Simulation summary

Calculations on decomposition of adsorbed RuCl2(CO)3 to adsorbed RuCl2(CO)2 and adsorbed CO on the Ru(0001) surface with rev-vdW-DF2 (remark: this method puts whole depositions too far uphill) yield a ΔE of reaction with adsorbates at infinite separation of -0.64 eV.